Simulation summary

Compound	Case	experiment	Theory	Remark	Result
Si0.5Ge0.5/Si(110) heterostructure with an interfacial Ge or Si atom replaced by Pb	1.19×10¹⁴ cm⁻²	-	r²SCAN	the alloy is an ordered stand-in	interfacial segregation energy (Si bulk reference) -0.01 eV; energy of segregation to the interface from within Si0.5Ge0.5 -0.02 eV; E(impurity in Si0.5Ge0.5) − E(impurity in Si) 0.01 eV; change in the band offsets of Si0.5Ge0.5 relative to Si -0.01 eV
interfacial As occupying an Ge-or-Si site in the CoSi2(001)/Si0.5Ge0.5(001) contact	1.62×10¹⁴ cm⁻²	-	r²SCAN	a nearly equal site gives another shift; an idealized interface; this method failed its lab check	n-type Schottky barrier ΦBn 0.18 eV; p-type Schottky barrier height 0.42 eV
AlSb/GaSb heterojunction (substrate: GaSb(110))	-	the interface of GaSb with AlSb: conduction band offset 0.487 eV (AlSb's edge is the higher, 300 K), valence band offset 0.4 eV (GaSb's edge is the higher, superlattice)	HSE06 with spin–orbit coupling	-	barrier height for electrons going from the first layer to the second layer -0.417 eV; barrier height for holes going from the first layer to the second layer -0.422 eV; computed band gap Eg of the first layer 1.433 eV; computed band gap Eg of the second layer 0.593 eV
Ge(111)–Sc5Si3 interface	-	-	r²SCAN	-	interfacial energy σ -0.02 J/m^2